| Crystal | System | Method | Remark | ¹⁷O quadrupole coupling C_Q (eQV_zz/h) [MHz] |
|---|---|---|---|---|
| InGaZnO<sub>4</sub> in the amorphous phase | O atom (bonded to 1 In and 2 Ga at 1.79 to 2.13 Å), defect-free, quenched sample 4 | LAK on r2SCAN geometries | such values missed their lab check; a learned potential made the glass | -4.06 |